Computed values

| compound | symmetry | case | functional | result | experiment |
|---|---|---|---|---|---|
| cubic AlF3 | - | - | DFT (PBE) | calculated largest eigenvalue gap in the neighborhood of the Fermi level 7.777 eV; calculated HOMO-LUMO energy gap ΔEHL 7.777 eV | AlF3 (R-3c): band gap 11.0 eV (approximate value) |
| monoclinic Ca2SnP2Cl2 | Pm, No. 6 | - | HSE06 hybrid DFT | calculated largest eigenvalue gap in the neighborhood of the Fermi level 0.996 eV; calculated HOMO-LUMO energy gap ΔEHL 0.996 eV | - |
| GaAlN2 | Pm | C substituting for N (site 6 of 6), 1 in 12 | DFT (PBEsol) | calculated largest eigenvalue gap in the neighborhood of the Fermi level 1.278 eV; calculated HOMO-LUMO energy gap ΔEHL 0.000 eV | - |
| CsRbMnF6 | F-43m | - | PBE0 | calculated largest eigenvalue gap in the neighborhood of the Fermi level 6.042 eV; calculated HOMO-LUMO energy gap ΔEHL 6.042 eV; largest atomic spin magnetic moment 2.511 μB | - |